Within r2SCAN+U, BaLaFe<sub>2</sub>O<sub>6</sub> (P4/mmm) is found to have a density of 6.59 g/cm³, an energy above competing phases of 1 meV/atom and a states at Fermi level of 0.10 per eV per atom.
Within r2SCAN+rVV10, AgHgSBr (Pmma) is found to have a density of 6.70 g/cm³ and a cohesive energy of 2.47 eV/atom. As measured, AgHgSBr (orthorhombic) has a density of 6.59 g/cm³ (X-ray density).
Within r2SCAN+rVV10, BaPt2O4 (C2/m) is found to have a density of 8.91 g/cm³ and a cohesive energy of 5.05 eV/atom.
Within DFT (r2SCAN), Zr<sub>3</sub>Rh<sub>5</sub> (Cmcm) is found to have a density of 9.95 g/cm³, a cohesive energy of 6.40 eV/atom and a states at Fermi level of 0.37 per eV per atom.